Calculated properties

r²SCAN gives an O atom (bonded to 2 Ga and 1 Zn; 3.64 Å from the defect) at an O vacancy (charge +2; the missing O was bonded to 3 Ga; nearest metals Ga at 1.6 Å, Ga at 2.2 Å, Ga at 2.6 Å, Ga at 3.3 Å and Ga at 3.4 Å) in amorphous gallium zinc oxide with an atomic Ga:Zn ratio of 5:1 (remark: not checked against measurements; a learned potential made the glass; includes a lasting rearrangement of the glass; without the cell's charged background, about 0.2 eV higher per unit of positive charge; with the core hole its sign may differ) an initial-state oxygen 1s core-electron binding energy minus its mean value in the film without defects of 0.12 eV and an initial-state O 1s core-level binding energy shift relative to the same atom in the defect-free structure of 0.08 eV.

HISS predicts that F substituting for O (FO) in ordered Hf0.5Zr0.5O2 (space group Pc) (O site, CN = 1 Hf + 2 Zr, ⟨d⟩ = 2.11 Å, M = 0 μB (q = +1) and 1 μB (q = 0), metastable geometry for q = +1) (remark: this method missed its lab check) has an ε(0/1+) − E_v of 5.91 eV and an E_c − ε(0/1+) of 0.58 eV.

r2SCAN-D4//ωB97X-D3(BJ) gives the gas-phase dissociative electron attachment e⁻ + WOCl4(NCMe) → WOCl3(NCMe)⁻ (rearranged) + Cl (NCMe: acetonitrile) (remark: not checked against measurements) an E_th (thermochemical, 0 K) of 0.12 eV.

ωB97X-D3(BJ) predicts that the reaction of MoOCl4 with CH3CH2OH to form MoO(CH3CH2O)Cl3 and HCl in the gas phase has a length of the reacting Mo–Cl bond in the first reactant of 2.27 Å, a Mayer bond order of the first reactant's reacting molybdenum–chlorine bond of 1.09, a Hirshfeld charge of Mo in the first reactant of 0.82 e, a length of the hydrogen–oxygen bond that reacts in the second reactant of 0.96 Å and a H–O Mayer bond order in the second reactant (reacting bond) of 0.98.

GGA-PBEsol predicts that the band of the symmetric C-H stretch of CH3 bonded to N (6 modes per cell) at the reacting site after the step O-H* + HfCp(NMe2)3 → O-Hf(NMe2)3* + CpH on α-cristobalite SiO2(101) slab bearing 4.9 single silanols (≡Si-OH) per square nanometer of surface (supercell cross-section 1.6 nm²) (remark: such values missed their lab check in r2SCAN+rVV10; the product may have lower forms) has an intensity-weighted band centre (harmonic) of 2874 cm⁻¹.

HSE gives a Mg–O defect pair (Mg_{Si}–O_{i}) in 4H-silicon carbide (4H polytype, charge -1, spin 1/2, on the quasi-cubic site of Si, about Cs symmetry, nucleus: O with 1 C at 1.35 Å, 1 Si at 1.63 Å and 1 Mg at 1.94 Å, part of the defect, 1.35 Å from the atom with the most spin) a ¹⁷O isotropic hyperfine coupling constant of -24.8 MHz, an electron–nuclear dipolar coupling constant T for ¹⁷O (A∥ = A_iso + 2T) of -16.7 MHz, a C_Q(¹⁷O) of -7.80 MHz, an EFG asymmetry parameter η of 0.89, a net spin within the atom's Voronoi cell of 0.093 electrons and a s-orbital spin population in the atom's PAW sphere of 0.003 electrons.

HSE gives Cl on O's site in amorphous In-Ga oxide (In:Ga = 1:1) (remark: a learned potential made the glass; not checked against measurements; a lower hop is often missed; one hop doesn't show how mobile it is) a spread (standard deviation) across sites of the lowest one-hop diffusion barrier of Cl, charge +1 of 0.66 eV.

r2SCAN on HSE06 geometries predicts that B on Mg's site next to B on Mg's site in MgO (space group Fm-3m) (charge -1, spin 1/2, about C2v symmetry, nucleus: O with 5 Mg at 1.91 to 2.06 Å, 2.54 Å from the atom with the most spin, mean of 2 alike) has a C_Q(¹⁷O) of 2.21 MHz and a net spin within the atom's Voronoi cell of 0.084 electrons.

HSE predicts that a Ga dangling bond (backed by three N) near the interface of SiO2 on the polar faces of GaN (0.7 Å into the GaN from interface 1, the Ga face, (0001), of GaN against SiO2, total charge 0, reaction: among the atoms of Ga-H + NH3, a step that breaks Ga-H and N-H and forms Ga-N and H-H) (remark: one path at one site in one model; not checked against measurements) has a reactant-state energy measured from the neutral passivated site and a gas-phase NH3 molecule at infinite separation of -1.34 eV and a relative energy of the final state (zero = neutral passivated site alone + NH3 gas) of -0.07 eV.

r²SCAN predicts that a Ga atom (with a share of the trapped electrons; neighbours O at 1.84, 1.88 and 1.91 Å; nearest metal In at 2.86 Å; 1.61 Å from the defect) at an O vacancy with one H 2.7 Å away (charge -1; as H on metal; the missing O was bonded to 3 In; the metals nearest to the vacant site are Ga at 1.6 Å, In at 2.1 Å, In at 2.1 Å, In at 2.2 Å and In at 3.9 Å) in amorphous In-Ga-Zn oxide (In:Ga:Zn = 10:1:1) (remark: such values missed their lab check; a learned potential made the glass; it may ionize in a larger cell; metals trap two of the electrons, and in HSE06 such forms are almost never as stable as charge +1; the sign means little, as η is near 1) has a nuclear quadrupole coupling constant C_Q of ⁷¹Ga of -12.9 MHz and an EFG asymmetry parameter η of 0.85.

LAK on r2SCAN geometries gives a Zn atom (bonded to 4 O; 2.90 Å from the defect) at an O vacancy with one H 2.2 Å away (charge -1; as H on metal; the missing O was bonded to 4 Zn; the metals nearest to the vacant site are Zn at 1.6 Å, Zn at 1.6 Å, Zn at 1.9 Å, Zn at 2.3 Å and Zn at 3.4 Å) in amorphous In-Zn oxide (In:Zn = 1:5) (remark: such values missed their lab check; a learned potential made the glass; it may ionize in a larger cell; metals trap two of the electrons, and in HSE06 such forms are almost never as stable as charge +1) a QCC C_Q for Zn-67 of -17.0 MHz.

GGA-PBEsol gives cobalt (space group P63/mmc) (under [2-1-10] uniaxial tensile stress) a lateral strain ε_lat normal to the plane containing the load axis and [0001] at 8.8% longitudinal tensile strain of -3.9 % and a lateral strain ε_lat normal to the plane containing the load axis and [0001] at 10% longitudinal tensile strain of -4.6 %.

HSE06-D3(BJ)//r2SCAN+rVV10 predicts that the reaction N-ZrCl2(NH2)* + NH3 → N-ZrCl(NH2)2* + HCl (co-reactant's ligand exchange; following N-H* + ZrCl4 → N-ZrCl3* + HCl and then N-ZrCl3* + NH3 → N-ZrCl2(NH2)* + HCl; the grafted Zr is bonded to one N and three NH2 of the surface) on β-Si3N4(0001) with 6.0 NH2 and 6.0 NH per nm² (1.50 nm² cell) has a theoretical thin-slab E_g including surface states prior to reaction of 4.45 eV, a highest occupied level of the slab relative to the vacuum level before the reaction of -6.20 eV, a vacuum-aligned lowest empty level of the slab before the surface reaction of -1.74 eV, a theoretical thin-slab band gap with surface states for the product surface after any gaseous product has desorbed of 4.55 eV, a position of the slab's highest filled level on the vacuum scale following the reaction and release of any volatile product of -5.84 eV and a position of the reacted slab's lowest empty electronic state relative to E_vac after release of any product gas of -1.29 eV.

optB88-vdW//rev-vdW-DF2 predicts that Ir(hfac)(CO)2 adsorbed on Ir(211) precovered with 7.7 CO per nm² (1.82 nm² cell, hfac: hexafluoroacetylacetonate) (remark: the same calculation in rev-vdW-DF2 missed its lab check on clean surfaces; it may split as it lands) has an adsorption energy (negative values indicate binding) of -1.42 eV.

r2SCAN ΔSCF gives the nearest metal to an H on metal at an O vacancy holding one H (charge +1) in a-InGaZnO4 obtained at a quenching rate of 3 K ps⁻¹ (remark: not checked against measurements; a learned potential made the glass; without the cell's charged background, about 0.2 eV higher per unit of positive charge; some sites include a lasting rearrangement of the glass) a mean Zn 2p core-level binding-energy shift over 9 Zn sites (relative to the Zn mean in the defect-free film) of 0.29 eV, a Zn 2p binding energy minus its mean value in the defect-free film (minimum over 9 Zn sites) of -0.08 eV and a highest Zn 2p core-level shift among 9 Zn sites, relative to the mean Zn 2p binding energy of the defect-free film of 0.70 eV.

harmonic transition-state theory on optB88-vdW//rev-vdW-DF2 predicts that the reaction Ru(CH2CHCHCH2)(PhEt)* → Ru(CH2CHCHCH2)* + PhEt* on Ru(10-11) (PhEt: ethylbenzene) (remark: the same calculation in rev-vdW-DF2 missed its lab check on barriers; an adsorbate's ring lies on the surface, and has nearly left its metal) has a 200 °C forward rate constant, log10(k/s⁻¹) of 10.7, a 300 °C forward rate constant, log10(k/s⁻¹) of 11.0 and a 400 °C forward rate constant, log10(k/s⁻¹) of 11.2.

r2SCAN ΔSCF on r2SCAN+rVV10 geometries gives a C atom (bonded to 2 O) of intact adsorbed CO2 on fluorinated monoclinic HfO2(001), with 7.6 bridging F per nm² (coverage 0.95 per nm²) (remark: not checked against measurements; one of several forms of this termination; the surface is metastable, as it has a lower form) a C 1s XPS shift due to initial-state effects, relative to C with 2 bonded O neighbors in CO2 vapor of 1.33 eV.

PBEsol ΔSCF on r2SCAN geometries gives an N atom (bonded to 6 Ti at 2.10 to 2.12 Å; 3.0 Å from the defect's centre; 2.1 Å into the electrode from the electrode's other outer plane) at O on N's site (4.2 Å into the electrode from the electrode's outer plane) in a stack of a-Al2O3 between two TiN(001) contacts (remark: atoms' shifts narrowly missed their lab check; one small model of the interface; the stack has a lower, rebuilt form) a N 1s BE (vs. E_F, calibrated to one measured line) of 397.55 eV, a N 1s BE shift vs. the mean BE inside the defect-free electrode of 0.19 eV, an initial-state contribution to the N 1s core-level shift relative to the mean line position inside the electrode without the defect of 0.12 eV and a N 1s CLS, final-state part (ref. electrode interior mean, no defect) of 0.07 eV.

HSE06 on r2SCAN geometries predicts that an O atom (bonded to 3 In and 1 Zn at 1.95 to 2.54 Å) in a-InGaZnO (In:Ga:Zn = 3:2:1) (quenched, defect-free, sample ID 3) (remark: such values missed their lab check; a learned potential made the glass) has an electric quadrupole coupling constant C_Q of the O-17 nucleus of 1.85 MHz.

r2SCAN on r2SCAN+rVV10 geometries predicts that a Ti atom (bonded to 4 O, and to Si of the surface) of intact adsorbed Ti(OiPr)4 on clean NiSi(010) (Pnma setting, b the shortest axis) (adsorption density 0.44 nm⁻²) (remark: the thin slab distorts; the surface is metastable, as it has a lower form; partly dissociated, with a bond stretched by over 18%) has a net Bader charge of the titanium atom in the ground state of 1.98 e, a final-state Bader charge of Ti, including the core-hole charge of 1.60 e and an increase in the adsorbate's Bader electron population with the core hole (an overestimate of the charge transfer) of 1.23.

HSE06 on r2SCAN geometries predicts that undissociated screw dislocation with interstitial Co at its core, in silicon (space group Fd-3m) (Burgers vector 1/2⟨110⟩, line along ⟨110⟩, core structure: glide set, reconstructed with a double period, one defect per 15.4 Å of line) (remark: not checked against measurements) has a stable q (core site, E_F − E_V = E_g/2) of 1 e, a stable q (bulk site, E_F − E_V = E_g/2) of 1 e, a core-site defect level (+1/0) above bulk E_v of 0.63 eV and an ε(+1/0) − E_VBM in the bulk of 1.13 eV.

optB86b-vdW predicts that a ZrSe2-supported SnSSe layer (Se-Sn-S upward) in AbC BaC registry (atomic planes listed from the bottom, A/B/C for anions, layers strained to share one in-plane unit cell) (remark: not checked against measurements) has an electrostatic potential offset between vacuum plateaus (top minus bottom) of -381.8 mV, an interlayer shear phonon frequency with the layers treated as rigid of 12.0 cm⁻¹ and an ω_LBM (rigid layers) of 30.4 cm⁻¹.

PBE0-D3(BJ)//ωB97X-D3(BJ) gives the gas-phase dissociative electron attachment e⁻ + MgCpCl → MgCp + Cl⁻ (remark: not checked against measurements) an E_th (thermochemical, 0 K) of 1.25 eV.

ωB97M-V//ωB97X-D3(BJ) predicts that the gas-phase protolysis Ti(CH3)2Cp2 + HCl → Ti(CH3)Cp2Cl + CH4 (remark: this method missed its lab check on activation energies) has an enthalpy of activation at 298 K (singlet pathway, from separated reactants) of 15.2 kJ mol⁻¹.